{"formula": "Ge(100)-(2×1), with one H on each dimer atom", "case": "etch step Br(g) → Br (on its neighbour Ge), with none of the surface's bonds parted (the first reaction of Br• near the Ge-Ge back bond of (*Ge)GeBr3; once the site has reacted with 2 HBr), 1.28 nm² cell", "xc": "r²SCAN+rVV10", "remark": "its electronic state is in doubt; without the halogen atom's spin-orbit coupling", "zero-point vibrational energy correction to the reaction energy, separated reactants to product [eV]": 0.01}
{"formula": "a-TiO₂", "case": "reaction Ti-O + HBr → Ti-Br + H-O of one molecule with one Ti-O bond, at one 2.08 Å bond picked for a low transition state and for a low product, with the attacked Ti bonded to 5 O, and the leaving O to 2 Ti at an angle of 143° to the bond", "xc": "r²SCAN+rVV10", "remark": "a learned potential made the glass; other bonds change too; the molecule falls apart with no barrier; the attacked bond doesn't fully break", "ZPE(products) − ZPE(free reactant molecule) − ZPE(empty glass) [eV]": 0.15}
{"formula": "Au(111) with its terrace covered by 0.9 F per nm²", "case": "etch step *AuF + *F → AuF2(g) (the Au is an adatom, and takes F from the terrace), 1.16 nm² cell", "xc": "r²SCAN+rVV10", "remark": "the open-shell product is less sure", "ZPVE correction to the reaction energy to the isolated products [eV]": 0.00}
{"formula": "adsorbate-free GaAs(110)", "case": "etch step (*AsH)(*F)GaF2 → the surface without it + GaF3(g) (GaF3 leaving; once the site has reacted with 3 HF), 1.35 nm² cell", "xc": "r²SCAN+rVV10", "ZPVE correction to the reaction energy with the products desorbed and separated [eV]": -0.04}
{"formula": "a-GeSe", "case": "reaction Ge-Ge + H2 → Ge-H + H-Ge of one molecule with one Ge-Ge bond, at one 2.52 Å bond picked as typical, with the attacked Ge bonded to 4 Ge, and the leaving Ge to 2 Se and 2 Ge at angles of 85°, 114° and 120° to the bond", "xc": "r²SCAN+rVV10", "remark": "a learned potential made the glass; other bonds change too", "ZPE(products) − ZPE(free reactant molecule) − ZPE(empty glass) [eV]": 0.13}
{"formula": "hydrogen-covered AlN(0001̄)", "case": "reaction GaCl3(g) + H* → GaCl2* + HCl(g) (exchange with a surface group; the molecule's Cl atom bonds to the surface group's H atom, and the rest of the molecule stays on the surface) at a surface N atom, H on three top atoms in four, 1.00 nm² cell", "xc": "r²SCAN+rVV10", "zero-point vibrational energy (ZPVE) correction to the energy of reaction, from separated reactants to separated products [eV]": -0.13}
{"formula": "dimerized Si₀.₅Ge₀.₅(100)-(2×1) with all dimer atoms singly capped by chlorine", "case": "etch step (*Si)GeCl3 + *Si-Cl → *Si-*Si + GeCl4(g), where the two that stay were already bonded before the step (GeCl4 leaving, with a neighbour's Cl; once the site has reacted with 2 HCl), at the Ge that starts bonded to Cl at 2.15, Cl at 2.16, Cl at 2.16 and Si at 2.45 Å, whose 2.45 Å bond breaks, 1.22 nm² cell", "xc": "r²SCAN+rVV10", "remark": "includes the strain of a crowded layer; may include the relief of strain in an etched pit; one random arrangement of the alloy", "ZPVE correction to the reaction energy with the products desorbed and separated [eV]": -0.05}
{"formula": "clean InAs(111)B-(2×2) surface", "case": "reaction AsH3(g) → AsH2* + H* (dissociative adsorption) at two atoms of one trimer (bare As and bare As), 1.92 nm² cell", "xc": "r²SCAN+rVV10", "remark": "other bonds change too", "zero-point vibrational energy (ZPVE) correction to the reaction energy of the product relative to the separated reactants [eV]": 0.04}
{"formula": "clean InN(101̄0) surface", "case": "reaction SiH2Cl2(g) → SiH2Cl* + Cl* (dissociative adsorption; SiH2Cl goes to the N atom and Cl to the In atom) at two bonded surface atoms (bare In and bare N), 1.61 nm² cell", "xc": "r²SCAN+rVV10", "zero-point vibrational energy (ZPVE) correction to the reaction energy of the product relative to the separated reactants [eV]": 0.03}
{"formula": "hydrogenated amorphous silicon carbonitride (SiCN:H) with 21% H (modelled as Si46N32C26H28)", "case": "reaction Si-C + HCl → Si-Cl + H-C of one molecule with one Si-C bond, at one 1.92 Å bond picked as typical, with the attacked Si bonded to 1 H, 1 N and 2 C, and the leaving C to 4 Si at angles of 97°, 111° and 119° to the bond", "xc": "r²SCAN+rVV10", "remark": "the glass is a bond-switching model; this glass's gap and easiest reactions may be those of defects; the molecule splits at another bond first", "ZPE(products) − ZPE(free reactant molecule) − ZPE(empty glass) [eV]": 0.16}
{"formula": "bare Si(100), with buckled dimers (p(2×2))", "case": "reaction H2O → OH* + H* (dissociative adsorption), 1.18 nm² cell", "xc": "r²SCAN+rVV10", "remark": "the path was followed in a higher electronic state", "zero-point energy correction to ΔE_rxn (separated reactants → product) [eV]": 0.02}
{"formula": "amorphous Si3N4 with 4.3 NH2 and 4.3 NH per nm²", "case": "etch step (*N)3Si(OH) + H2O(g) → (*N)2Si(OH)2 + *NH (H2O breaking the Si-N back bond), at the Si that starts bonded to O at 1.65, N at 1.73, N at 1.78 and N at 1.79 Å, whose 1.79 Å bond breaks, 1.16 nm² cell", "xc": "r²SCAN+rVV10", "remark": "its edge-sharing tetrahedra may be unusually reactive; one patch of a glass that a learned potential made; one site of one small amorphous model; the surface is metastable, as it has a lower form", "change in zero-point energy from the separated reactants to the product [eV]": 0.14}
{"formula": "a-Si₂N₂O with coverages of 1.7 nm⁻² for NH₂, 3.4 nm⁻² for OH and 3.4 nm⁻² for NH", "case": "etch step (*N)(*O)2SiF + H2O(g) → (*N)(*O)SiF(OH) + *OH (H2O breaking the Si-O back bond), at the Si that starts bonded to F at 1.59, O at 1.62, O at 1.62 and N at 1.70 Å, whose 1.62 Å bond breaks, 1.18 nm² cell", "xc": "r²SCAN+rVV10", "remark": "its edge-sharing tetrahedra may be unusually reactive; one patch of a glass that a learned potential made; one site of one small amorphous model; the surface is metastable, as it has a lower form", "change in zero-point energy from the separated reactants to the product [eV]": 0.10}
{"formula": "bare hexagonal La2O3(0001)", "case": "etch step *LaF + HF(g) → *LaF-F + H (on 1 O) (HF splitting its H-F bond; once the site has reacted with 1 HF), 1.20 nm² cell", "xc": "r²SCAN+rVV10", "change in zero-point energy from the separated reactants to the product [eV]": 0.10}
{"formula": "hydroxylated α-Al₂O₃(11̄02) slab with a terminal OH density of 4.1 nm⁻² and a bridging OH density of 4.1 nm⁻²", "case": "etch step *Al + *OH + HCl(g) → *Al-Cl + H2O(g) (HCl turning OH into H2O), 1.22 nm² cell", "xc": "r²SCAN+rVV10", "change in zero-point energy from isolated reactants to isolated products [eV]": 0.05}
{"formula": "fluorinated (101̄0)-oriented wurtzite ZnO, fluorine areal density 11.9×10¹⁴ cm⁻²", "case": "ligand transfer F* + SiF3Cl → Cl* + SiF4, which hands Cl to a top Zn atom (originally bonded to 4 F and 1 O), 1.34 nm² cell", "xc": "r²SCAN+rVV10", "remark": "other bonds change too; the product has a lower form; the surface is metastable, as it has a lower form", "change in zero-point energy from the separated reactants to the separated products [eV]": 0.02}
{"formula": "(101)-oriented α-cristobalite SiO₂ with 4.9 single surface silanol groups per square nanometer", "case": "etch step (*NH)2(*O)SiF + CH3F(g) → (*NH)2SiF2 + *OCH3 (CH3F breaking the Si-O back bond; NH in place of two of the site's O neighbours), 1.63 nm² cell", "xc": "r²SCAN+rVV10", "change in zero-point energy from the separated reactants to the product [eV]": 0.10}
{"formula": "a-La₂Si₂O₇", "case": "reaction Si-O + HF → Si-F + H-O of one molecule with one Si-O bond, at one 1.66 Å bond picked as typical, with the attacked Si bonded to 4 O, and the leaving O to 2 Si at an angle of 118° to the bond", "xc": "r²SCAN+rVV10", "remark": "a learned potential made the glass; other bonds change too; the attacked bond doesn't fully break", "ZPE(products) − ZPE(free reactant molecule) − ZPE(empty glass) [eV]": 0.09}
{"formula": "Ti(0001) with its terrace covered by 0.8 Br per nm²", "case": "etch step *Ti + *Br → TiBr(g) (the Ti is an adatom, and takes Br from the terrace), 1.19 nm² cell", "xc": "r²SCAN+rVV10", "remark": "r2SCAN+rVV10's magnetism here may be an artefact; the open-shell product is less sure", "ZPVE correction to the reaction energy to the isolated products [eV]": -0.03}
{"formula": "clean (110) surface of W", "case": "reaction Pt(MeCp)Me3 → Pt(MeCp)Me2* + Me* (dissociative adsorption), 1.13 nm² cell", "xc": "r²SCAN+rVV10", "zero-point vibrational energy (ZPVE) correction to the reaction energy of the product relative to the separated reactants [eV]": -0.07}
{"formula": "a-Nb₂O₅", "case": "reaction Nb-O + H2 → Nb-H + H-O of one molecule with one Nb-O bond, at one 1.88 Å bond picked for a low transition state and for a low product, with the attacked Nb bonded to 5 O, and the leaving O to 2 Nb at an angle of 99° to the bond", "xc": "r²SCAN+rVV10", "remark": "a learned potential made the glass; other bonds change too; reducing the cations instead may be far more favourable; the attacked bond doesn't fully break", "ZPE(products) − ZPE(free reactant molecule) − ZPE(empty glass) [eV]": 0.23}
{"formula": "adsorbate-free GaN(101̄0)", "case": "etch step *GaCl + Cl2(g) → *GaCl-Cl + Cl (on 1 N), where Cl is shared with Ga (Cl2 splitting its Cl-Cl bond; once the site has reacted with 1 Cl2), 0.99 nm² cell", "xc": "r²SCAN+rVV10", "remark": "other bonds change too; the product is barely a minimum; the product isn't quite the equation's", "zero-point vibrational energy correction to the reaction energy, separated reactants to product [eV]": 0.03}
{"formula": "Si₂₈B₆P₄O₇₅ model of BPSG with three B and two P for every 14 Si", "case": "reaction Si-O + HBr → Si-Br + H-O of one molecule with one Si-O bond, at one 1.62 Å bond picked as typical, with the attacked Si bonded to 4 O, and the leaving O to 2 Si at an angle of 142° to the bond", "xc": "r²SCAN+rVV10", "remark": "the glass is a bond-switching model; the attacked bond doesn't fully break", "ZPE(products) − ZPE(free reactant molecule) − ZPE(empty glass) [eV]": 0.12}
{"formula": "a-LaAlO₃", "case": "reaction La-O + HCl → La-Cl + H-O of one molecule with one La-O bond, at one 2.6 Å bond picked for a low product, with the attacked La bonded to 7 O, and the leaving O to 4 La at angles of 97°, 113° and 126° to the bond", "xc": "r²SCAN+rVV10", "remark": "a learned potential made the glass; other bonds change too; the molecule falls apart with no barrier", "ZPE(products) − ZPE(free reactant molecule) − ZPE(empty glass) [eV]": 0.16}